DFT results

formula  symmetry  system  theory  result
NbMo2Se4Te2  P-6m2  +1.6% uniaxial strain along [11-20]  rev-vdW-DF2  net magnetic moment 0.00 μB per atom
rhombohedral Pb2CdBr6  R-3m  -  r²SCAN  hole mass (harmonic mean over directions) 1.219 m_e
monoclinic Rb3SiTe3  C2/m  fixed K3SiTe3 cell  HSE  calculated band gap 2.70 eV
trigonal Ni2Ir7  P-31m  fixed Co7Ni2 cell  r²SCAN  elastic constant C33 1594 GPa; elastic constant C44 323.3 GPa; Poisson's ratio (Hill average) 0.319; longitudinal speed of sound in a polycrystal 7.666 km/s; transverse speed of sound in a polycrystal 3.953 km/s; elastic Debye temperature 598.5 K
InZr2N MAX phase  -  -  r2SCAN+rVV10  volume 17.3 Å³ per atom
monoclinic Zn2PbCs2S4  C2/m  (001)-plane biaxial strain: +1.6%, cell clamped out of plane  HSE  onset of strong absorption (10 per μm) 3.714 eV; reflectance at 589 nm 17.02 %; refractive index at 589 nm 2.405; extinction coefficient at 589 nm 0.000; refractive index at 193 nm 1.774; extinction coefficient at 193 nm 1.408
orthorhombic WGeO4  Pnna  -1% equibiaxial strain in (001)  HSE  calculated smallest direct gap 1.908 eV
rhombohedral BiTiSc2O6  R3  -  MACE-MPA-0 (machine-learned potential)  volume 12.7 Å³ per atom